DFT results

| formula | system | method | remark | result |
|---|---|---|---|---|
| the reaction SiH3OC(CH3)(CHC(CH3)(O))* → acac* + SiH3* on Ru(0001) | acac: acetylacetonate | harmonic transition-state theory on rev-vdW-DF2 | this method missed its lab check on barriers; it probably has a faster way to split; only an estimate, as no saddle converged; a reactant or product has no intact minimum | log10 of the reverse reaction rate per site in s⁻¹ at unit coverages and 300 °C 4.5 |
| the reaction SiCl4* → SiCl3* + Cl* on Si-terminated TiSi(210) (axes b < c < a) | - | harmonic transition-state theory on RPBE//rev-vdW-DF2 | - | log10 of the reverse reaction rate per site in s⁻¹ at unit coverages and 300 °C -3.0; reactive sticking coefficient at 300 °C (log10) -10.3 |